| compound | theory | binding energy [meV/Å²] | spacing [Å] | interface dipole [eV] |
|---|---|---|---|---|
| 2D heterostructure BiTeI/BiClTe | r²SCAN+rVV10 | 10.6 | 3.72 | -0.00185 |
| 2D heterostructure PbI2/PtSe2 | r²SCAN+rVV10 | 10.9 | 3.61 | -0.102 |
| 2D heterostructure YOBr/MoS2 | r²SCAN+rVV10 | 13.4 | 3.47 | -0.0925 |
| SnS2 on ZrNCl | r²SCAN+rVV10 | 12.3 | 3.40 | 0.0313 |